Simulation summary

## orthorhombic ruthenium gallium germanide (Ru₄Ga₃Ge) in #47
DFT (r2SCAN) results
partial DOS of Ru 4d states at EF per eV and Ru atom: 1.35
partial DOS of Ga 4s states at EF per eV and Ga atom: 0.034
partial DOS of Ga 4p states at EF per eV and Ga atom: 0.12
partial DOS of Ge 4s states at EF per eV and Ge atom: 0.044
partial DOS of Ge 4p states at EF per eV and Ge atom: 0.11

## Pd2PtGa2 in Cmc21
DFT (r2SCAN) results
minimum palladium–gallium bond distance d_min: 2.53 angstrom
minimum platinum–gallium bond distance d_min: 2.55 angstrom

## tetragonal CrFeIr₆ intermetallic in #123
DFT (r2SCAN) results
remark: metallic, and in good metals electrons carry most of the heat
Pugh's ratio B/G: 1.65
vl: 5.40 km s⁻¹
S-wave velocity VS: 3.13 km s⁻¹
average sound velocity: 3.47 km s⁻¹
Debye temperature (ΘD): 431 K
amorphous limit of the lattice thermal conductivity: 1.1 W/(m·K)

## orthorhombic Y(SeO₃)Cl in #62
DFT (r2SCAN) results
volume: 19 Å^3/atom

## tetragonal rubidium iridium oxide (Rb₃IrO₄) in #139
r²SCAN shifted to the HSE06 gap results
theoretical offset of the absorption onset above the band gap: 0.20 eV
energy at which direct absorption first reaches 10 per micrometre: 2.77 eV
α_direct at λ = 589 nm: 1.0 per μm
ideal solar cell efficiency η (thickness L = 0.5 μm, direct absorption): 12.5 %

## orthorhombic Mg₂ZnAl intermetallic in #47
DFT (r2SCAN) results
product of resistivity and electron mean free path along the least favourable axis: 9.04 ×10⁻¹⁶ Ω m²

## sodium niobium oxide (phase Q)
r²SCAN shifted to the HSE06 gap results
energy at which direct absorption first reaches 1 per micrometre: 4.43 eV
theoretical offset of the absorption onset above the band gap: 0.59 eV
energy at which direct absorption first reaches 10 per micrometre: 4.73 eV
α_direct at λ = 589 nm: 0.00 per μm
ideal solar cell efficiency η (thickness L = 0.5 μm, direct absorption): 0.0 %

## monoclinic FeN₂Se₂ in #12
r²SCAN+rVV10 results
density: 4.05 g/cm3

## tetragonal ScGeMoO₆ in #102
r²SCAN+U shifted to the HSE06 gap results
theoretical offset of the absorption onset above the band gap: 0.09 eV
energy at which direct absorption first reaches 10 per micrometre: 3.43 eV
α_direct at λ = 589 nm: 0.00 per μm
ideal solar cell efficiency η (thickness L = 0.5 μm, direct absorption): 11.0 %

## monoclinic C₁₂H₁₄Cl₂I₄N₂Pb in #14
r²SCAN+rVV10 results
C11: 22.6 GPa
C12: 8.1 GPa
C13: 9.5 GPa
C22: 11.6 GPa
C23: 10.8 GPa
C33: 26.5 GPa

## monoclinic K₄U₃Si₄O₁₇ in #12
r²SCAN+U results
ΔEf: -3.1 eV per atom

## tetragonal PtCu₅Au₄ intermetallic in #123
DFT (r2SCAN) results
G: 40.2 GPa
Young modulus: 112 GPa
Poisson's ratio ν: 0.39
density: 15.1 g/cm3
bulk modulus of elasticity: 168 GPa
Ranganathan–Ostoja-Starzewski anisotropy index: 2.4

## orthorhombic CrGeTe₄ in #74
r²SCAN+rVV10 results
centroid of the occupied Te 5s PDOS (EF = 0): -10.95 eV
per-atom electron population of the occupied Te(5p) states: 4.2
centroid of the occupied Te 5p PDOS (EF = 0): -2.51 eV

## monoclinic cesium sodium copper arsenide (CsNaCuAs) in #11
r²SCAN + SOC results
valence-band spin splitting Δv: 0.00 meV
valence-band linear Rashba/Dresselhaus spin-splitting coefficient: 0.00 eV Å
energy separation of the spin-split conduction bands: 0.00 meV
k-linear conduction-band spin-splitting coefficient: 0.00 eV Å

## rhombohedral BFO in #161
r²SCAN+U results
Pugh's ratio B/G: 2.50
vl: 4.55 km s⁻¹
S-wave velocity VS: 2.32 km s⁻¹
average sound velocity: 2.60 km s⁻¹
Debye temperature (ΘD): 334 K
amorphous limit of the lattice thermal conductivity: 0.95 W/(m·K)

## triclinic C₁₅H₁₁AgCl₃N₅O₃ in #2
DFT (r2SCAN) results
r²SCAN bandgap excluding SOC: 1.76 eV

## hexagonal barium iridium oxide (Ba₂IrO₆) in #186
DFT (r2SCAN) results
density of states at the Fermi energy: 0.38 per eV per atom

## ScRuPtGa in F-43m
DFT (r2SCAN) results
per-atom electron population of the occupied Ga(4s) states: 1.2
centroid of the occupied Ga 4s PDOS (EF = 0): -7.65 eV
per-atom electron population of the occupied Ga(4p) states: 2.3
centroid of the occupied Ga 4p PDOS (EF = 0): -4.08 eV

## cubic Hf₂IrPd intermetallic in #225
DFT (r2SCAN) results
imaginary part of the dielectric constant due to interband transitions at 3 eV: 5.6
imaginary part of the dielectric constant due to interband transitions at 5 eV: 14

## cubic holmium iridium germanide (Ho₄Ir₇Ge₆) in #229
DFT (r2SCAN) results
per-atom electron population of the occupied Ho(5d) states: 2.2
centroid of the occupied Ho 5d PDOS (EF = 0): -3.57 eV
per-atom electron population of the occupied Ir(5d) states: 8.0
centroid of the occupied Ir 5d PDOS (EF = 0): -3.02 eV
per-atom electron population of the occupied Ge(4s) states: 1.3
centroid of the occupied Ge 4s PDOS (EF = 0): -9.48 eV

## orthorhombic NbFeNiRu intermetallic in #47
DFT (r2SCAN) results
imaginary part of the dielectric constant due to interband transitions at 3 eV: 24
imaginary part of the dielectric constant due to interband transitions at 5 eV: 9.5

## tetragonal Y₃Ni₂Ru intermetallic in #123
DFT (r2SCAN) results
Re εr at 633 nm wavelength: -4.1
optical dielectric constant (imaginary part, 633 nm): 13

## monoclinic rubidium actinium palladium oxide (RbAcPdO₃) in #12
DFT (r2SCAN) results
mh* (∥ b): 1.3 mₑ
hole effective mass at 2 degrees from the crystallographic c direction: 6.6 mₑ

## tetragonal manganese rhodium tin boride (Mn₂Rh₅SnB₂) in #127, 119Sn Mössbauer effect
DFT (r2SCAN) results
δIS (Sn, rel. to CaSnO₃ or SnO₂): 1.38 mm/s
quadrupole splitting ΔEQ of Sn: -1.00 mm/s
electric field gradient (EFG) Vzz at tin nuclei: 12.1 ×10²¹ V/m²
tin electric field gradient (EFG) asymmetry parameter: 0.00